Simulation summary

lead germanide Pb3Ge5 [C222] by PET-MAD-S 1.6 (machine-learned potential) → volume 24.1 A^3/atom
lithium silver oxide LiAg7O4 [R-3m] by MACE-MPA-0 (machine-learned potential) → bulk modulus K 59 GPa
ordered LiCl0.75Br0.25 [C2/m] by MACE-MPA-0 (machine-learned potential) → VRH shear modulus G 19.80 GPa, Young's modulus E in the Hill approximation 49.72 GPa
Sc-Hf-Nb-Ag compound Sc2HfNbAg4 [Pmm2] by DFT-LDA → formation energy -0.05 eV per atom
C1 Si7 [Pm] by PET-OMAD-S (machine-learned potential) → volume 17.2 A^3/atom
α-GeTe [R3m], +1.6% biaxial strain in the (11-20) plane, other dimensions held by DFT (PBEsol) → hole effective mass (harmonic mean over directions) 0.153 m_0, energy difference ΔE with respect to the unstrained lattice 4.283 meV atom⁻¹, ⟨σ∥⟩ (tension positive) 1.577 GPa; vs experiment: GeTe (R3m): hole mass 0.3 m_e (2e+20 carriers per cm³, density-of-states)
L12 PdCu3 [Pm-3m], initially P4/mmm, polymorph 2 by DFT-LDA → near-Fermi-level density of states (DOS, window half-width ≈ 0.2 eV) 0.343 states/eV per atom
Nb1 O6 Pb2 Sb1 [Amm2] by DFT (PBEsol) → lattice parameter a 6.008 angstrom, cell parameter along the b axis 3.974 angstrom, c-axis length 13.01 angstrom, calculated density 7.756 g/cc, ⟨dNN⟩ 2.051 angstrom
barium zirconium titanium oxide Ba3ZrTi2O9 [Cmm2], external pressure of 2.5 GPa by DFT (PBEsol) → longest Ba–X distance (X = first-shell neighbor) 2.955 angstrom, ΔV/V -1.679 %
Br1 P1 Ti1 [P3m1], biaxial ε∥ = -1%, (0001) plane by PBE+D3(BJ) → energy difference ΔE with respect to the unstrained lattice 2.020 meV atom⁻¹, ⟨σ∥⟩ (tension positive) -1.389 GPa
Cu3Ag3Sn2 [P4mm], at 10 GPa by LAK → near-Fermi-level density of states (DOS, window half-width ≈ 0.2 eV) 0.272 states/eV per atom
fluorite HfO2 by HSE06 hybrid DFT → computed smallest valence-to-conduction band gap at the same k-point 5.324 eV; vs experiment: HfO2 (phase not stated): smallest direct gap 5.9 eV